Computed values

r²SCAN predicts that a Ga atom (bonded to 4 O; 3.48 Å from the defect) at an O vacancy holding one H (charge -1; as H on metal; the missing O was bonded to 1 In, 1 Ga and 2 Zn; nearest metals Zn at 1.7 Å, Ga at 2.0 Å, Zn at 2.3 Å, In at 2.5 Å and Zn at 3.2 Å) in a-InGaZnO4 (low density, 4.75 g/cc) (remark: such values missed their lab check; a learned potential made the glass; it may ionize in a larger cell; metals trap two of the electrons, and in HSE06 such forms are almost never as stable as charge +1) has a ⁷¹Ga NMR quadrupolar coupling parameter C_Q of 25.7 MHz and a η (EFG) of 0.49.